DFT (r2SCAN) run on Chevrel-phase Mo3S4, -2.25% [1-100] uniaxial strain finished: total energy per atom referenced to zero strain = 2.516 meV atom⁻¹, longitudinal stress in uniaxial tension (+) or compression (−) = -1.723 GPa
DD-RSH-CAM run on SbSe2 (space group #12), +2% isotropic strain within the (001) plane finished: calculated bandgap energy = 1.05 eV